α-quartz silicon dioxide, V_Si-Zr_Si complex, charge -1, spin 1/2, about C1 symmetry, nucleus: Si with 4 O at 1.59 to 1.71 Å, 2.43 Å from the atom with the most spin by r²SCAN on HSE06 geometries (remark: the isotropic part lacks core polarization) -> Fermi-contact hyperfine coupling a for silicon-29 12.5 MHz, ²⁹Si anisotropic HFCC A_aniso (A∥ = A_iso + 2A_aniso) -0.48 MHz
elemental silicon-I, V_Si-Ga_Si complex, charge 0, spin 1/2, about Cs symmetry, nucleus: Si with 4 Si at 2.36 Å, 5.92 Å from the atom with the most spin by PBEsol on HSE06 geometries (remark: the isotropic part lacks core polarization) -> Fermi-contact hyperfine coupling a for silicon-29 -13.2 MHz, ²⁹Si anisotropic HFCC A_aniso (A∥ = A_iso + 2A_aniso) -1.38 MHz
polar orthorhombic hafnium dioxide (Pca2₁), Si_Hf, charge +1, spin 1/2, about C1 symmetry, nucleus: Si with 6 O at 1.78 to 1.87 Å, part of the defect, 1.78 Å from the atom with the most spin by PBEsol on HSE06 geometries (remark: the electron may be partly the host's own; the isotropic part lacks core polarization) -> Fermi-contact hyperfine coupling a for silicon-29 26.5 MHz, ²⁹Si anisotropic HFCC A_aniso (A∥ = A_iso + 2A_aniso) -0.49 MHz
β-carborundum, V_C, 3C polytype, charge +1, spin 1/2, about Cs symmetry, nucleus: Si with 3 C at 1.86 to 1.90 Å, with the most spin by HSE06 hybrid DFT (remark: the isotropic part lacks core polarization) -> Fermi-contact hyperfine coupling a for silicon-29 -127 MHz, ²⁹Si anisotropic HFCC A_aniso (A∥ = A_iso + 2A_aniso) -18.3 MHz